Computed values

## AlN [P63mc, hexagonal], ordered alloy with Ga on 1 of 2 Al sites, wurtzite phase, neutral AlGaN2 cell with P3m1 symmetry, Ga ordered in complete (0001) layers, under uniaxial tensile stress along [0001]
r²SCAN results
strain energy (at 15% tensile strain): 239.1 meV/atom
strain energy (at 16.2% tensile strain): 270.3 meV/atom
strain energy (at 17.5% tensile strain): 300.2 meV/atom